In2GaSb2As [Imm2], (010) surface, 13.3 Å film / LDA (remark: doubtful: it includes the strain energy of another functional's geometry) / γ_surf: 0.58 J m⁻²
Li2MnFeV2O8 [No. 12], neutral missing O atom (Va(O)) (next to 1 Fe, 1 Li and 1 V), 42-atom supercell / HSEsol / calculated largest energy gap near the Fermi level: 1.653 eV / calculated occupied-unoccupied gap: 1.653 eV / total magnetic moment per cell: 27 Bohr magnetons / largest single-site spin moment (m_max): 4.050 Bohr magnetons
SnGeSeTe [No. 160], (11-20)-oriented surface, 8.3 Å thick / HSE03 / electron affinity χ: 3.92 eV
ZrSn2GeO8 [No. 82] / rigid-ion Morse (force field) / cell volume per atom: 11.0 Å3/atom
palladium, (110)-oriented surface, 9.6 Å thick / PBEsol / mean distance to the closest neighbouring atom: 2.681 Å / slab thickness d between the centres of the outermost atoms: 8.057 Å / shortest interatomic distance d_min: 2.667 Å
Hg2MgZn2S2Te3 [No. 6] / SevenNet-l3i5+D3(BJ) (machine-learned potential) / enthalpy of formation: -0.43 eV atom⁻¹
NbMoCN [No. 186], (11-20)-oriented surface, 5.9 Å thick / PBE / average DOS within approximately ±0.2 eV of the Fermi level: 0.529 states/eV per atom
corundum-type dirhodium trioxide, (0001)-oriented surface, 6.9 Å thick / PBE / calculated Eg: 0.31 eV [observed: bulk Rh2O3 (corundum, R-3c): optical gap 1.22 eV (298 K, indirect, reflectance)]
SiC [P-6m2], (11-20) surface, 10.8 Å film / vdW-DF / electron affinity χ: 4.31 eV [observed: SiC (4H, P63mc): electron affinity 3.2 eV]
GaBP2 [P3m1], (11-20) surface, 3.5 Å film / PBEsol / ionisation energy: 5.59 eV
L10 PtNi [No. 123], (110)-oriented surface, 9.5 Å thick / PBE / workfunction: 5.05 eV
ZrTiN2 [No. 166], vanadium-for-Ti substitution, 25% V substitution / PBEsol / average DOS within approximately ±0.4 eV of the Fermi level: 0.390 states/eV per atom / spin polarization near the Fermi level: 1.56 % / largest single-site spin moment (m_max): 0.798 Bohr magnetons